Crystal, Space group, Case, Method, "Defect's deepest level, from the nearer band edge [eV]"
Ca2Ta2O7, "Fd-3m, cubic", point defect Al_i, "r2SCAN, against HSE06's band edges", 0.71